Calculated properties

## Ti2Pd3Al (P2/m, #10)
r²SCAN results
states at the Fermi level per eV per atom of its element (Ti 3d): 0.86
states at the Fermi level per eV per atom of its element (Pd 4d): 0.21
states at the Fermi level per eV per atom of its element (Al 3p): 0.25

## Sr4IrCl3 (P2/c, #13)
r2SCAN+rVV10 results
states at the Fermi level per eV per atom of its element (Sr 4d): 0.14
states at the Fermi level per eV per atom of its element (Ir 5d): 0.019
states at the Fermi level per eV per atom of its element (Cl 3p): 0.014

## BaIrSi (P4/nmm, #129)
r2SCAN+rVV10 results
states at the Fermi level per eV per atom of its element (Ba 5d): 0.70
states at the Fermi level per eV per atom of its element (Ir 5d): 0.20
states at the Fermi level per eV per atom of its element (Si 3p): 0.18

## LaCeAg2Sb4 (P4mm, #99)
r2SCAN+rVV10 results
states at the Fermi level per eV per atom of its element (La 5d): 0.16
states at the Fermi level per eV per atom of its element (La 4f): 0.056
states at the Fermi level per eV per atom of its element (Ce 5d): 0.17
states at the Fermi level per eV per atom of its element (Ce 4f): 1.42
states at the Fermi level per eV per atom of its element (Ag 4d): 0.040
states at the Fermi level per eV per atom of its element (Sb 5s): 0.020

## La5GaGe2 (I4/mcm, #140)
r²SCAN results
states at the Fermi level per eV per atom of its element (La 5d): 0.92
states at the Fermi level per eV per atom of its element (La 4f): 0.077
states at the Fermi level per eV per atom of its element (Ga 4s): 0.011
states at the Fermi level per eV per atom of its element (Ga 4p): 0.30
states at the Fermi level per eV per atom of its element (Ge 4s): 0.017
states at the Fermi level per eV per atom of its element (Ge 4p): 0.13

## Sr2Ca (Cm, #8)
r²SCAN results
states at the Fermi level per eV per atom of its element (Sr 4d): 0.31
states at the Fermi level per eV per atom of its element (Ca 3d): 0.20

## La4RhAu (P4/mcc, #124)
r²SCAN results
states at the Fermi level per eV per atom of its element (La 5d): 0.95
states at the Fermi level per eV per atom of its element (La 4f): 0.091
states at the Fermi level per eV per atom of its element (Rh 4d): 0.33
states at the Fermi level per eV per atom of its element (Au 5d): 0.057

## MnFe2Al3 (Pmmm, #47)
r²SCAN results
states at the Fermi level per eV per atom of its element (Mn 3d): 0.47
states at the Fermi level per eV per atom of its element (Fe 3d): 0.58
states at the Fermi level per eV per atom of its element (Al 3p): 0.16

## Ba2Mg6RhZn (R-3m, #166)
r²SCAN results
states at the Fermi level per eV per atom of its element (Ba 5d): 1.21
states at the Fermi level per eV per atom of its element (Rh 4d): 0.32
states at the Fermi level per eV per atom of its element (Zn 3d): 0.005

## BaZrP (P4/nmm, #129)
r2SCAN+rVV10 results
states at the Fermi level per eV per atom of its element (Zr 4d): 0.76

## NiAs-type lanthanum monoiodide
r2SCAN+rVV10 results
states at the Fermi level per eV per atom of its element (La 5d): 0.27
states at the Fermi level per eV per atom of its element (La 4f): 0.049
states at the Fermi level per eV per atom of its element (I 5p): 0.007

## La2AgO (Cmcm, #63)
r²SCAN results
states at the Fermi level per eV per atom of its element (La 5d): 0.89
states at the Fermi level per eV per atom of its element (La 4f): 0.13
states at the Fermi level per eV per atom of its element (Ag 4d): 0.030
states at the Fermi level per eV per atom of its element (O 2p): 0.073

## LaCeZn2As2O2 (P4mm, #99)
r²SCAN results
states at the Fermi level per eV per atom of its element (La 5d): 0.002
states at the Fermi level per eV per atom of its element (La 4f): 0.001
states at the Fermi level per eV per atom of its element (Ce 5d): 0.005
states at the Fermi level per eV per atom of its element (Ce 4f): 0.29
states at the Fermi level per eV per atom of its element (Zn 3d): 0.00
states at the Fermi level per eV per atom of its element (As 4s): 0.00

## Y2TiMnSi2 (P-4m2, #115)
r²SCAN results
states at the Fermi level per eV per atom of its element (Y 4d): 0.39
states at the Fermi level per eV per atom of its element (Ti 3d): 0.87
states at the Fermi level per eV per atom of its element (Mn 3d): 0.62
states at the Fermi level per eV per atom of its element (Si 3p): 0.10

## Ba2SrAg (P4mm, #99)
r²SCAN results
states at the Fermi level per eV per atom of its element (Ba 5d): 0.58
states at the Fermi level per eV per atom of its element (Sr 4d): 0.56
states at the Fermi level per eV per atom of its element (Ag 4d): 0.021

## La5Ag2Sb (I4/mcm, #140)
r²SCAN results
states at the Fermi level per eV per atom of its element (La 5d): 1.21
states at the Fermi level per eV per atom of its element (La 4f): 0.11
states at the Fermi level per eV per atom of its element (Ag 4d): 0.068
states at the Fermi level per eV per atom of its element (Sb 5s): 0.031
states at the Fermi level per eV per atom of its element (Sb 5p): 0.14

## NiRh4Al3 (P4/mmm, #123)
r²SCAN results
states at the Fermi level per eV per atom of its element (Ni 3d): 0.46
states at the Fermi level per eV per atom of its element (Rh 4d): 0.26
states at the Fermi level per eV per atom of its element (Al 3p): 0.075

## Hf2FeCoIr2In2 (P-4m2, #115)
r²SCAN results
states at the Fermi level per eV per atom of its element (Hf 5d): 0.27
states at the Fermi level per eV per atom of its element (Fe 3d): 0.63
states at the Fermi level per eV per atom of its element (Co 3d): 0.16
states at the Fermi level per eV per atom of its element (Ir 5d): 0.24
states at the Fermi level per eV per atom of its element (In 5s): 0.019
states at the Fermi level per eV per atom of its element (In 5p): 0.17

## NiAs2O (C2/m)
r²SCAN results
states at the Fermi level per eV per atom of its element (Ni 3d): 0.33
states at the Fermi level per eV per atom of its element (As 4s): 0.030
states at the Fermi level per eV per atom of its element (As 4p): 0.17
states at the Fermi level per eV per atom of its element (O 2p): 0.19

## Ba4RhCu (P2/m, #10)
r2SCAN+rVV10 results
states at the Fermi level per eV per atom of its element (Cu 3d): 0.015

## NiPd6Cu5 (Cmmm)
r²SCAN results
states at the Fermi level per eV per atom of its element (Ni 3d): 0.66
states at the Fermi level per eV per atom of its element (Pd 4d): 0.21
states at the Fermi level per eV per atom of its element (Cu 3d): 0.17

## rock-salt neptunium arsenide
r²SCAN results
states at the Fermi level per eV per atom of its element (Np 6d): 0.14
states at the Fermi level per eV per atom of its element (Np 5f): 0.094
states at the Fermi level per eV per atom of its element (As 4s): 0.001
states at the Fermi level per eV per atom of its element (As 4p): 0.030

## Pt2NiAl (I4/mmm)
r²SCAN results
states at the Fermi level per eV per atom of its element (Pt 5d): 0.38
states at the Fermi level per eV per atom of its element (Ni 3d): 1.18
states at the Fermi level per eV per atom of its element (Al 3p): 0.18

## NiPd3Ga (C2/m, #12)
r²SCAN results
states at the Fermi level per eV per atom of its element (Ni 3d): 1.01
states at the Fermi level per eV per atom of its element (Pd 4d): 0.34
states at the Fermi level per eV per atom of its element (Ga 4s): 0.064
states at the Fermi level per eV per atom of its element (Ga 4p): 0.30